Simulation summary

r²SCAN ΔSCF on r²SCAN+rVV10 geometries run on clean (111)-oriented Cu₂O surface, surface Cu atom (bonded to O; 1.2 Å below the adsorbate-free surface's top heavy atom) beside reacted AlMe2(OiPr) (split into C4H10AlO (on Cu and O) and CH3 (on O)), adsorbate coverage of 0.81 per nm² (remark: its lab check passed, but had no case like this; another termination may be more stable; the surface is metastable, as it has a lower form; includes a rearrangement of the slab; other products may be lower; less sure for a transition metal in a compound) finished: Cu 2p3/2 BE shift from the substrate signal = 0.07 eV, initial-state contribution to the substrate-referenced copper 2p3/2 binding-energy shift = -0.29 eV, final-state component of the Cu 2p3/2 CLS (referenced to the substrate line) = 0.36 eV